Pb₄InTe₅ (lead indium telluride) (No. 139) by r2SCAN+rVV10 => atomic volume 33.5 Å³ per atom
NiTaO₄ (nickel tantalum oxide) (No. 109) by r2SCAN+U => D_calc 7.83 g/cm^3, E_compound − E_competing phases 90 meV per atom
Na16Pt7ZrH16F64 (C2/m) by r2SCAN => E_form -2.23 eV/atom
Pu₃O₄Te (No. 123) by r2SCAN => atomic volume 17.6 Å³ per atom
Re₇Co₃ intermetallic (No. 4) by r2SCAN => E_form 0.05 eV/atom
CoS (F-43m) by r2SCAN => D_calc 4.27 g/cm^3, E_coh 4.35 eV/atom [lab value: CoS (P63/mmc): density = 5.95 g/cm³, cohesive energy = 805 kJ/mol, or 4.17 eV per atom (heats of formation)]
Sr₂GaTaO₆ (strontium gallium tantalum oxide) (No. 87) by r2SCAN+U ΔSCF, scaled to measurement => estimated E_abs (Ce³⁺, lowest 4f→5d) 3.98 eV
Li16Mn7HfTe8O48 (R3) by r2SCAN+U => E_form -1.83 eV/atom
Zr₂CoCuGe₂ (zirconium cobalt copper germanide) (No. 156), (101̄2) face, spin polarisation off by r2SCAN+rVV10 => γ_surf 2.15 J m⁻²
NdCu₄Ag intermetallic (No. 216), (100) face by r2SCAN => γ_surf 1.40 J m⁻²
HgInGaO₄ (mercury indium gallium oxide) (No. 74) by HSE06 => calculated bandgap 1.74 eV
Zr₂TaC₂ (zirconium tantalum carbide) (No. 156), (0001) face, slab: large by BEEF-vdW, on RPBE's structures => CO adsorption energy (BEEF-vdW) -2.78 eV
TbPdGa₂ intermetallic (No. 63) by r2SCAN (remark: 4f moments left out) => magnetization M 0.00 μ_B/atom
Sc₄P₃Te (No. 194) by r2SCAN => E_form -1.67 eV/atom
ErPdTl (P-62m) by r2SCAN => shear modulus μ 33 GPa, Young's modulus 88 GPa
MgCl₆ (magnesium chloride) (No. 2), (010) face by r2SCAN+rVV10 => VBM depth below vacuum 7.44 eV
Cu₂Ga₂SeS₃ (No. 5) by r2SCAN => atomic volume 19.3 Å³ per atom
CaIn₂S₄ (calcium indium sulfide) (No. 62) by r2SCAN+rVV10 => E_form -1.26 eV/atom
CuCdGaS₃ (copper cadmium gallium sulfide) (No. 122) by DD-RSH-CAM with spin-orbit coupling => calculated bandgap 2.51 eV
Sc₅Rh₂Al₄ intermetallic (No. 55), (230) face by r2SCAN => γ_surf 1.72 J m⁻²
Co2Ni6Cu3 (R-3m) by r2SCAN (remark: the magnetic order is undecided) => magnetization M 0.66 μ_B/atom
chalcopyrite CuAlS₂ by HSE06 with spin-orbit coupling where it matters, averaged at 300 K, over all directions => ⟨m_h*⟩ (HSE06) 1.27 m_e [lab value: hole mass = 1.1 m_e (single crystal, heavy holes, topmost valence band V1, from exciton translation mass 1.0-1.3, exciton reflectivity analysis)]
chalcopyrite MgGeP₂ by HSE06 with spin-orbit coupling where it matters, at 300 K => HSE06 hole DOS mass 0.43 m_e
Hf4AuC2N (R-3m), interstitial Ni by r2SCAN => E_bind (single Ni interstitial) -0.75 eV, lattice volume expansion due to a single nickel interstitial 8.2 Å^3, change in total magnetic moment of the cell on adding one Ni atom 0.00 μB